Formula & Functional & Remark & Enthalpy change of the reaction at 298 K [kJ mol⁻¹] \\
\hline
gas-phase reaction of Mo(CO)₅ with HBr giving the oxidative-addition product MoHBr(CO)₅ & CCSD(T)//ωB97X-D3(BJ) & the same calculation in ωB97M-V missed its lab check on transition metals' reaction enthalpies; the path may end in a higher isomer of the product & -100.0 \\